First-principles data

* wurtzite AlN with Sr on 12.5% of the cation sites and Zr on 12.5% of the cation sites, stress-free, one quasi-random Al36Sr6Zr6N48 cell: r2SCAN+rVV10 density 3.912 g/cm³, effective polar phonon frequency (perpendicular to c) 544 cm-1, effective polar phonon frequency (along c) 491 cm-1